Simulation summary

## MoO2Cl2 on AlN(0001) carrying F at a 3:4 ratio to the top Al atoms, non-dissociative adsorption, θ = 1.00 nm⁻²
r²SCAN+rVV10 results
remark: the slab has an unscreened polarization field; a bond of the surface opens
minimum Mo-F distance between adsorbate Mo and surface F: 2.27 Å
minimum O-Al distance between adsorbate O and surface Al: 1.87 Å
largest Δd(Mo-O) on adsorption: 0.064 Å
largest Δd(Mo-Cl) on adsorption: -0.061 Å